compound	symmetry	case	theory	theoretical energy gap [eV]
SiWO5	Pm	(001) plane strained biaxially by +1%	rev-vdW-DF2	2.70
AlGaNP	Pmm2	(001) plane strained biaxially by -0.5%	rSCAN	0.00